DFT results

triclinic C₁₆H₁₃FO₃S (space group P-1); HSE06 hybrid DFT; theoretical min. direct gap 4.31 eV; theoretical band-gap energy (incl. SOC) 4.25 eV
orthorhombic PrPS (space group Pnma); r2SCAN meta-GGA (remark: 4f levels left out); theoretical min. direct gap 0.82 eV
KCoPO4·H2O (space group Pc); HSE06 hybrid DFT; theoretical min. direct gap 4.85 eV
triclinic C₁₂H₂₄CoN₁₈O₁₀ (space group P-1); HSE06 hybrid DFT; theoretical min. direct gap 3.70 eV
rhombohedral SnMnTl₂I₆ (space group R3); HSE06 hybrid DFT; theoretical min. direct gap 2.62 eV; theoretical band-gap energy (incl. SOC) 2.42 eV
Y3InTe6 (space group Cmc21); HSE06 hybrid DFT; theoretical min. direct gap 1.58 eV; theoretical band-gap energy (incl. SOC) 1.23 eV; theoretical smallest direct gap including spin–orbit coupling (SOC) 1.42 eV
monoclinic Zn₂Ag₃F₈ (space group C2/m); HSE06 hybrid DFT; theoretical min. direct gap 0.77 eV
tetragonal PdOsZr₂Sb₂ (space group I-42d); HSE06 hybrid DFT; theoretical min. direct gap 1.52 eV; theoretical band-gap energy (incl. SOC) 1.19 eV; theoretical smallest direct gap including spin–orbit coupling (SOC) 1.44 eV
monoclinic SnBa₂OF₆ (space group Cc); HSE06 hybrid DFT; theoretical min. direct gap 6.25 eV; theoretical band-gap energy (incl. SOC) 6.13 eV; theoretical smallest direct gap including spin–orbit coupling (SOC) 6.25 eV
rhombohedral CaAl₂O₇B₂ (space group R-3c); HSE06 hybrid DFT; theoretical min. direct gap 6.59 eV; theoretical band-gap energy (incl. SOC) 6.59 eV
monoclinic Mo₂ZnO₇ (space group P2₁); HSE06 hybrid DFT; theoretical min. direct gap 4.85 eV; theoretical band-gap energy (incl. SOC) 4.83 eV
monoclinic YCeBr₃ (space group C2/m); HSE06 hybrid DFT; theoretical min. direct gap 1.11 eV
Na2CdNiCl6 (space group R3); HSE06 hybrid DFT; theoretical min. direct gap 4.26 eV
Rb2MnBr4 (space group I4/mmm); HSE06 hybrid DFT; theoretical min. direct gap 4.98 eV
triclinic AgV₂P₄O₁₄ (space group P-1); HSE06 hybrid DFT; theoretical min. direct gap 1.59 eV
monoclinic PaAc₃Sr₂N₆ (space group C2/m); HSE06 hybrid DFT; theoretical min. direct gap 1.47 eV; theoretical band-gap energy (incl. SOC) 1.21 eV; theoretical smallest direct gap including spin–orbit coupling (SOC) 1.21 eV
monoclinic PuSr₂Cl₈ (space group C2/m); r2SCAN+rVV10; theoretical min. direct gap 1.09 eV; theoretical band-gap energy (incl. SOC) 0.95 eV
trigonal AlAgSrF₆ (space group P-31c); r2SCAN meta-GGA; theoretical min. direct gap 3.56 eV
trigonal ZrBiSbO₆ (space group P-31c); r2SCAN meta-GGA; theoretical min. direct gap 2.64 eV; theoretical band-gap energy (incl. SOC) 2.37 eV
orpiment (As2S3) (space group P21/c); HSE06 hybrid DFT; theoretical min. direct gap 2.94 eV; theoretical band-gap energy (incl. SOC) 2.72 eV; vs experimental value: band gap 2.5 eV (monoclinic); As2S3 (phase not stated): smallest direct gap 2.8 eV (single crystal, absorption)
monoclinic NpTl₂KBr₆ (space group P2₁/c); HSE06 hybrid DFT; theoretical min. direct gap 3.70 eV
monoclinic Pa₂AgRb₂Se₆ (space group C2/m); HSE06 hybrid DFT; theoretical min. direct gap 1.11 eV
FeTiWO6 (space group P42nm); HSE06 hybrid DFT; theoretical min. direct gap 1.62 eV; theoretical band-gap energy (incl. SOC) 1.53 eV
Nd2Ta2O7Cl2 (space group C2/m); HSE06 hybrid DFT (remark: 4f levels left out); theoretical min. direct gap 4.69 eV; theoretical band-gap energy (incl. SOC) 4.62 eV; theoretical smallest direct gap including spin–orbit coupling (SOC) 4.62 eV